Calculated properties

According to DFT-r2SCAN, D011 nickel trialuminide has a V/N of 14.3 A^3/atom.